Simulation summary

DFT-r2SCAN run on trigonal La [No. 164], non-spin-polarized finished: theoretical density = 6.11 g cm⁻³, crystal binding energy relative to isolated atoms = 3.89 eV/atom, DOS at EF = 1.414 per eV per atom [expt.: La (P63/mmc): cohesive energy = 4.47 eV per atom (0 K); La (dhcp, P63/mmc): density = 6.146 g/cm³ (297 K)]